First-principles data

Within PBEsol on HSE06 geometries, Cl on O's site next to Zr on Al's site in α-Al2O3 [R-3c] (charge 0, spin 1, about C1 symmetry) (remark: the ground state is unsure) is found to have a net spin on all the Al atoms of 0.14 electrons, a net spin on all the Cl atoms of 0.15 electrons, a net spin on all the O atoms of 0.53 electrons and a net spin on all the Zr atoms of 1.19 electrons.